- Hf3SiO8 (Cmmm, orthorhombic): PBEsol computed band gap 2.8 eV
- CoNiAlAs (Pmc2_1, orthorhombic): LDA computed band gap 0.0 eV
- LiSbTe2 (P-3m1, trigonal): PBE computed band gap 0.6 eV
- Si3Ge2Sn (Cm): r2SCAN computed band gap 0.4 eV